DFT results

## reaction MoF5* + SiH3* → MoF4* + SiH3F* on Si-terminated hexagonal MoSi2(10-11)
harmonic transition-state theory on RPBE//rev-vdW-DF2 results
remark: the surface itself rearranges; the barrier may be too low, as DFT didn't follow the whole path
log10 of the forward rate constant in s⁻¹ (200 °C, per site at unit coverages): 3.5
log10 of the forward rate constant in s⁻¹ (300 °C, per site at unit coverages): 5.3
log10 of the forward rate constant in s⁻¹ (400 °C, per site at unit coverages): 6.5
log10 of the backward rate constant in s⁻¹ (300 °C, per site at unit coverages): 2.1

## reaction Ir(acac)(CO)2* → Ir(acac)(CO)* + CO* on Si-terminated IrSi(011) (axes b < a < c) precovered with 6.4 Cl per nm², 1.57 nm² cell, acac: acetylacetonate
harmonic transition-state theory on optB88-vdW//rev-vdW-DF2 results
remark: the same calculation in rev-vdW-DF2 missed its lab check on clean surfaces' barriers; the surface itself rearranges; the layer rearranges into a higher form than its reference, and a lower one may exist; may be too fast, as any rise to the separated fragments isn't counted
log10 of the forward rate constant in s⁻¹ (200 °C): 10.2
log10 of the forward rate constant in s⁻¹ (300 °C): 10.7
log10 of the forward rate constant in s⁻¹ (400 °C): 11.0
log10 of the reaction probability per collision from the gas (300 °C, if the layer doesn't block it): 0.0

## the reaction NH2N* → NHN* + H* on Rh(111)
harmonic transition-state theory on rev-vdW-DF2 results
remark: this method missed its lab check on barriers
log10 of the forward rate constant in s⁻¹ (200 °C): 2.0
log10 of the forward rate constant in s⁻¹ (300 °C): 3.9
log10 of the forward rate constant in s⁻¹ (400 °C): 5.3
log10 of the backward rate constant in s⁻¹ (300 °C, per site at unit coverages): 4.2

## reaction Ir(cyclo[CCH2CH2CHCHCH2CH2CH])(MeCp)* → Ir(MeCp)* + cyclo[CCH2CH2CHCHCH2CH2CH]* on Ir(111)
harmonic transition-state theory on optB88-vdW//rev-vdW-DF2 results
remark: the same calculation in rev-vdW-DF2 missed its lab check on barriers; only an estimate, as no saddle converged
log10 of the forward rate constant in s⁻¹ (200 °C): -3.8
log10 of the forward rate constant in s⁻¹ (300 °C): -0.7
log10 of the forward rate constant in s⁻¹ (400 °C): 1.6
log10 of the backward rate constant in s⁻¹ (300 °C, per site at unit coverages): -1.9